YSi2TaO8 in I-4m2, #119 (+2% uniaxial strain along [100], other dimensions held) was studied in PBEsol, where its theoretical direct gap E_g,dir equals 3.334 eV.
Within AM05, Cd3STe2 in Cm, #8 (at 0.5 GPa) is found to have a theoretical direct gap E_g,dir of 0.293 eV.
chalcopyrite GaAgTe2 was studied in HSE06@PBE, where its theoretical direct gap E_g,dir equals 1.115 eV. In the lab, it shows a band gap of 1.32 eV (chalcopyrite, direct).
Within PBE, Hf2LaNaO6 in I-42m, #121 (+2% uniaxial strain along [001], other dimensions held) is found to have a theoretical direct gap E_g,dir of 4.162 eV.